Within r2SCAN+rVV10, rhombohedral Tl3La2Br15 [R32] is found to have a magnetic moment of 0.00 μB per atom.

tetragonal K2PdCl4 [P4/mmm] was studied in HSE06+D3, where its magnetic moment equals 0.00 μB per atom.

Within PBE, cubic OsSeS [P2_13] is found to have a magnetic moment of 0.00 μB per atom.

Within r2SCAN, monoclinic Rb2MnFeS4 [C2] (remark: the magnetic order is undecided) is found to have a magnetic moment of 0.00 μB per atom.

Cs2CdIBr3 [P21/m] was studied in r2SCAN, where its magnetic moment equals 0.00 μB per atom.

Within r2SCAN+D3, beta-BiI [C2/m] is found to have a magnetic moment of 0.00 μB per atom.

tetragonal MgTa2Rh4Ir4 [P4/mmm] was studied in PBE, where its magnetic moment equals 0.00 μB per atom.

Within r2SCAN+rVV10, monoclinic CuAu3S4 [C2/m] is found to have a magnetic moment of 0.00 μB per atom.

Within PBE, KMnAs [P4/nmm] is found to have a magnetic moment of 0.00 μB per atom.

Within r2SCAN, Sc2RhAl3 [P63/mmc] is found to have a magnetic moment of 0.06 μB per atom.

tetragonal Cs2AgCuF6 [P4_2/mnm] was studied in r2SCAN, where its magnetic moment equals 0.00 μB per atom.

Within r2SCAN+rVV10, orthorhombic FeCrO3 [Pnma] is found to have a magnetic moment of 0.00 μB per atom.